[r2SCAN+rVV10//rev-vdW-DF2] elementary step CH3CCH* + * → CH2CCH* + H* on Mo(111) (remark: the same calculation in rev-vdW-DF2 missed its lab check): forward activation barrier from the adsorbed reactant = 0.49 eV, transition-state energy relative to the gas-phase reactant = -3.01 eV
[rev-vdW-DF2] reaction Ru(cymene)* → Ru* + cymene* on Ru(0001), cymene: p-cymene (remark: this method missed its lab check; the saddle has no imaginary mode on a rigid slab): forward activation barrier from the adsorbed reactant = 0.77 eV
[r2SCAN+rVV10//rev-vdW-DF2] CHCHC(a) → CCHC(a) + H(a) on the Rh(111) surface with a preadsorbed carbon density of 4.0 atoms/nm², surface cell area 1.01 nm² (remark: the same calculation in rev-vdW-DF2 missed its lab check on clean surfaces' barriers; the layer rearranges into a higher form than its reference, and a lower one may exist; the slab's lower magnetic state isn't used): forward activation barrier from the adsorbed reactant = 0.77 eV, activation barrier for the back reaction starting from separately adsorbed products = 0.52 eV, transition-state energy relative to that on the clean surface, both referenced to the gas phase = 0.70 eV
[optB88-vdW//rev-vdW-DF2] the reaction Ti(N(CH3)2)(NH2)(Cp)* → Ti(N(CH3)2)Cp(NH)* + H* on N/Ti-terminated TiN(100) (remark: the same calculation in rev-vdW-DF2 missed its lab check): forward activation barrier from the adsorbed reactant = 0.99 eV
[rev-vdW-DF2] the reaction CH2NCH2* → CH2NCH* + H* on Mo/N-terminated β-Mo2N(001) (remark: this method missed its lab check; the program warned about an electronic state): forward activation barrier from the adsorbed reactant = 0.45 eV
[rev-vdW-DF2] CH3CH(CH2)CH3 transfer from adsorbed Al(CH3CH(CH2)CH3)2Cl to the Al-terminated Al3Ti(110) surface to leave adsorbed Al(CH3CH(CH2)CH3)Cl (remark: this method missed its lab check; the saddle has no imaginary mode on a rigid slab): forward activation barrier from the adsorbed reactant = 0.15 eV, transition-state energy relative to the gas-phase reactant = -1.32 eV
[optB88-vdW//rev-vdW-DF2] elementary step CH3NHCH* + * → CH3NHC* + H* on Cu(111) (remark: the same calculation in rev-vdW-DF2 missed its lab check): forward activation barrier from the adsorbed reactant = 0.83 eV
[RPBE//rev-vdW-DF2] elementary step CH3CHCH2* → CH3CHCH* + H* at the Hf/N-terminated (100) surface of HfN (remark: the program warned about an electronic state): forward activation barrier from the adsorbed reactant = 0.98 eV, transition-state energy relative to the gas-phase reactant = 0.75 eV
[rev-vdW-DF2] SiI* + * → I* + Si* on Si-terminated tetragonal MoSi2(112), with * a surface site (remark: this method missed its lab check; the surface itself rearranges): forward activation barrier from the adsorbed reactant = 0.07 eV
[r2SCAN+rVV10//rev-vdW-DF2] CH3CH2CH3* dissociation into CH3CH2CH2* and H* on the Si-terminated C49-TiSi2(021) surface (a < c < b) (remark: the same calculation in rev-vdW-DF2 missed its lab check): forward activation barrier from the adsorbed reactant = 1.49 eV, transition-state energy relative to the gas-phase reactant = 1.21 eV
[rev-vdW-DF2] elementary step c-(CH(O)CHCHCHCHCH)* → C6H6* + O* over Ir(211) (remark: this method missed its lab check): forward activation barrier from the adsorbed reactant = 0.95 eV